First-principles data

missing gallium atom with 2 added H near the interface of amorphous HfO$_{2}$ on amorphous InGa$_{3}$Zn$_{2}$O$_{8}$, 3.0 Å into the amorphous InGa3Zn2O8 from interface 1 / HISS (remark: one site in one model; a metastable level in HSE06; the passivant doesn't stay bonded at the defect; includes a wider rearrangement of the stack; an unsure charge correction; the same calculation in HSE06 missed its lab check) / Fermi level above the amorphous InGa$_{3}$Zn$_{2}$O$_{8}$ VBM at which charge states +2 and +1 have equal formation energy 2.68 eV
oxygen vacancy near the a-Al$_{2}$O$_{3}$/a-InGa$_{3}$Zn$_{2}$O$_{8}$ interface, 5.0 Å into the amorphous InGa3Zn2O8 from interface 1, at a site bonded to 2 Ga + 2 Zn / HSE (remark: one site in one model; the glass itself may hold the carrier; includes a wider rearrangement of the stack; not converged with the cell's size; a lower structure may be missing; this method missed its lab check) / Fermi level above the amorphous InGa$_{3}$Zn$_{2}$O$_{8}$ VBM at which charge states +2 and 0 have equal formation energy 2.54 eV / depth of the (+2/0) defect level below the conduction band edge of amorphous InGa$_{3}$Zn$_{2}$O$_{8}$ 0.32 eV / Fermi level above the amorphous Al$_{2}$O$_{3}$ VBM at which charge states +2 and 0 have equal formation energy 2.31 eV / depth of the (+2/0) defect level below the conduction band edge of amorphous Al$_{2}$O$_{3}$ 3.13 eV